First-principles data

- NiHfSi₃(010) (Cmmm, orthorhombic), t_film = 10.1 Å: optPBE-vdW work function φ 5.50 eV
- Ga₂CuHf₂(100) (P4/mbm, tetragonal), t_film = 9.5 Å: GGA-PBEsol work function φ 4.02 eV
- lanthanum platinum borocarbide (LaPt₂B₂C) (I4/mmm, tetragonal), (100) slab, t_film = 9.6 Å: GGA-PBEsol work function φ 4.28 eV
- ScHfNi (Pnma), (001) surface, 15.3 Å film: mBEEF work function φ 3.05 eV
- Zn₅Ag₄Pd(110) (P4/mmm, tetragonal), t_film = 8.8 Å: r2SCAN meta-GGA work function φ 4.65 eV
- Al₆RhGe₂(10-10) (P-62m, hexagonal), t_film = 11.6 Å: DFT-LDA work function φ 4.03 eV
- AlCuPtMn, (110) slab, film thickness ~11 Å: GGA-PBEsol work function φ 4.69 eV
- MgSe₂(100) (C2/m, monoclinic), t_film = 9.2 Å: GGA-PBEsol (remark: doubtful) work function φ 5.27 eV
- SnFe₃, (10-10) slab, ≈9 Å thick, Sn → Ga substitution at the outermost Sn sites: GGA-PBEsol work function φ 4.77 eV
- Sn₂Ir₂Ba, (010) slab, ≈12-Å-thick layer with the outermost Sn substituted by Si, indices in the ordered crystal's lattice basis: GGA-PBEsol work function φ 3.86 eV
- LaScNi2Ga2 (P-3m1), (10-10) surface, 11.0 Å film: SOGGA work function φ 4.28 eV
- OsKOCl₄ (C2/m, monoclinic), atomically thin sheet, 2 monolayers: vdW-DF2 (remark: doubtful) work function φ 7.10 eV